First-principles data

Calculations on an O atom (in ClMoO2; bonded to Mo, and to Ga of the surface) of reacted MoO2Cl2 (split into ClMoO2 (on Ga and O) and Cl (on Ga)) on bare β-Ga2O3(010) (coverage 0.73 per nm²) with r2SCAN ΔSCF on r2SCAN+rVV10 geometries (remark: not checked against measurements; the surface is metastable, as it has a lower form; other products may be lower) yield a ΔBE(O 1s) vs. O bonded to Mo in MoO2Cl2(g) of -1.40 eV, an initial-state contribution to the O 1s core-level shift relative to O bonded to Mo in gas-phase MoO2Cl2 of -0.12 eV and a final-state component ΔE_final of the O 1s shift from O bonded to Mo in MoO2Cl2 gas of -1.28 eV.

With r2SCAN, we obtain for an O atom (bonded to 1 In and 3 Zn; 2.79 Å from the defect) at interstitial H (charge -1; as H on metal; nearest metals Zn at 1.6 Å, Zn at 1.7 Å, In at 3.1 Å, In at 3.4 Å and Zn at 3.4 Å) in amorphous phase of In-Ga-Zn-O with 5:1:6 cation stoichiometry (remark: not checked against measurements; a learned potential made the glass; usually not the lowest form at this charge; includes a lasting rearrangement of the glass; without the cell's charged background, about 0.2 eV higher per unit of positive charge; with the core hole its sign may differ) an initial-state contribution to the O 1s binding energy shift from the average over O atoms in the defect-free film of -0.34 eV and an initial-state ΔBE(O 1s) vs. the same atom without the defect of -0.12 eV.

With rev-vdW-DF2, we obtain for the band of the O-H stretch of hydrogen-bonded OH bonded to Ga and In (one mode per cell) at the reacting site after the step O-GaMe2* + H2O → O-GaMe(OH)* + CH4 (earlier: GaMe3 binds at O-H and loses Me as CH4) on OH-terminated amorphous InGaZnO4 (6.9 OH nm⁻²) (cell area 1.2 nm²) (remark: such values missed their lab check in r2SCAN+rVV10; one small patch, and a learned potential made the glass; the product may have lower forms) a harmonic vibrational frequency of 3306 cm-1.

Calculations on Cd on Si's site in beta-Si3N4 (P63/m) (charge 0, spin 1, about Cs symmetry, nucleus: Si with 4 N at 1.72 to 1.73 Å, 1.73 Å from the atom with the most spin) with DD-PBE0 on HSE06 geometries (remark: the isotropic part lacks core polarization) yield an isotropic part of the ²⁹Si hyperfine tensor of 14.3 MHz and an axial component b of the ²⁹Si hyperfine tensor (A∥ = a + 2b) of -0.16 MHz.

With detailed balance with unit sticking on r2SCAN+rVV10//rev-vdW-DF2, we obtain for N2 adsorbed on the Al/Cu-terminated (101) surface of θ-CuAl2 (remark: the same calculation in rev-vdW-DF2 missed its lab check on binding energies) a log10 of the thermal desorption rate constant k_des in s⁻¹ at 200 °C of 12.4, a log10 of the thermal desorption rate constant k_des in s⁻¹ at 300 °C of 12.4 and a log10 of the thermal desorption rate constant k_des in s⁻¹ at 400 °C of 12.3.

Calculations on the recoil ejection of Hf from the surface of amorphous HfO2 with 6.7 OH per nm², then modified (OH replaced by Cl: 3.3 per nm²) (kick along the outward normal to the Hf atom, which has 5 Hf-O and 2 Hf-Cl bonds to the surface and lies 3.39 Å below the highest atom, 1.19 nm² cell at 0 K, one trajectory after a recoil of 15.57 eV, the departing fragment being the kicked atoms with any ligands that hung on them, less any that have broken away) with r2SCAN molecular dynamics (remark: may be off, as the trajectory didn't conserve energy well; a learned potential made the glass) yield a local magnetic moment of the ejected fragment (atomic spheres) at 13.3 fs of 0.00 μB, a local magnetic moment of the ejected fragment (atomic spheres) at 28.3 fs of 0.00 μB, a local magnetic moment of the ejected fragment (atomic spheres) at 44.8 fs of 0.00 μB, a local magnetic moment of the ejected fragment (atomic spheres) at 67.3 fs of 0.00 μB, a local magnetic moment of the ejected fragment (atomic spheres) at 95.8 fs of 0.00 μB and a local magnetic moment of the ejected fragment (atomic spheres) at 128.5 fs of 0.00 μB.

Calculations on the band of the O-H stretch of weakly hydrogen-bonded OH bonded to Si (the lower in wavenumber of 2 such; one mode per cell) at the reacting site before the step Mg-O-H* + Hf(NMe2)4 → Mg-O-Hf(NMe2)3* + HNMe2 (earlier: MgCp2 binds at O-H and loses Cp as CpH, then H2O replaces the grafted group's Cp with OH, releasing CpH) on α-cristobalite SiO2(101) with 4.9 single silanols per nm² (1.6 nm² cell) with PBEsol (remark: such values missed their lab check in r2SCAN+rVV10; other bonds also changed, which the equation doesn't show) yield a harmonic vibrational frequency of 3427 cm-1.

Calculations on Si at an interstitial site in luzonite Ga3AlAs4 (atomically ordered alloy) with DD-RSH-CAM (remark: a charge may not be stable; a lower state may be missing; the guest may have taken a host atom's site; this method missed its lab check) yield a (4+/2+) transition level above the valence band of 0.14 eV and a (4+/2+) transition level below the conduction band of 1.76 eV.

Calculations on a C–O defect pair (C_Si–O_C) in 4H-SiC (P63mc) (4H polytype, charge +1, spin 1/2, on the hexagonal site of C and the quasi-cubic site of Si, about Cs symmetry, nucleus: O with 3 Si at 1.83 Å, part of the defect, 2.79 Å from the atom with the most spin) with r2SCAN on HSE06 geometries yield an electric quadrupole interaction constant eQV_zz/h of O-17 of 6.59 MHz and a Voronoi spin population of the atom of 0.018 electrons.

With PBEsol, we obtain for NaCl-type CaO with 2 Ba substituted for Ca per 16 formula units (one quasi-random cell, stress-free, space group Fmmm, pseudocubic axes a ≤ b ≤ c) (remark: the same calculation in PBEsol on the r2SCAN+rVV10 structure missed its lab check) a high-frequency dielectric constant along a of 3.96, an ε_∞ along b of 3.96 and an optical dielectric constant along the c axis of 3.96.

With HSE06 on r2SCAN geometries, we obtain for an O atom (bonded to 3 In; to 4 In without the defect; 2.59 Å from the defect) at an O vacancy (charge +2; the missing O was bonded to 2 In and 1 Zn; nearest metals Zn at 2.1 Å, In at 2.5 Å, In at 2.5 Å, Zn at 2.6 Å and In at 3.4 Å) in amorphous In-Zn oxide (In:Zn = 5:1) (remark: such values missed their lab check; a learned potential made the glass) an electric quadrupole coupling constant C_Q of the O-17 nucleus of 5.53 MHz.

Calculations on an Al–N defect pair (Al_Zr–N_O) in m-ZrO2 (charge -1, spin 1/2, on the O site with 3 Zr at a mean 2.09 Å, about C1 symmetry, nucleus: O with 3 Zr at 2.05 to 2.16 Å, 2.82 Å from the atom with the most spin) with r2SCAN on HSE06 geometries (remark: this charge is never the stable one; in a test radical the isotropic part was over 25% off the all-electron value) yield a ¹⁷O isotropic hyperfine coupling constant of -12.7 MHz and a ¹⁷O anisotropic hfi parameter (A∥ − a)/2 of -5.70 MHz.

Calculations on the dissociation step *HCOOH → *HCO + *OH on Br/Mo(321) with 6.3 Br atoms per nm² already on the surface (surface cell area 1.11 nm²) with rev-vdW-DF2 (remark: not checked against measurements) yield a ΔE of reaction with adsorbates at infinite separation of -1.57 eV.

With harmonic transition-state theory on rev-vdW-DF2, we obtain for the reaction WOI3* → WI3* + O* on W(110) (remark: this method missed its lab check on barriers; further bonds break past the saddle) a log10 of the forward rate constant in s⁻¹ at 200 °C of 10.9, a log10 of the forward rate constant in s⁻¹ at 300 °C of 11.2 and a log10 of the forward rate constant in s⁻¹ at 400 °C of 11.4.

Calculations on a substrate-free ZrO2 film 6 cation layers thick, cut parallel to the (-111) plane of the monoclinic P21/c crystal (bare, 1 Hf substituting Zr per 44 Å² of cell area, dopants placed mid-slab) with PBEsol on r2SCAN+rVV10 geometries (remark: not checked against measurements) yield a solution energy (taking up monoclinic HfO2 and giving off monoclinic ZrO2) of 0.008 eV per Hf and a magnitude of the doping-induced change in the vacuum-level step of 0.02 eV.

With HSE06, we obtain for interstitial O near the interface of SiO2 on 4H-SiC(11-20) (0.4 Å into the amorphous SiO2 from interface 2, bonded to 1 C + 2 Si at charge 0, bonded to 2 Si at charge -2) (remark: one site in one model; its rebonding leaves an atom further out short of a bond) a net spin magnetic moment in charge state -2 of 0.00 μB, a d(O–Si), shortest bond of the O atom, q = -2 of 1.675 Å and a q_IAO(O), charge state -2 of -0.98 e.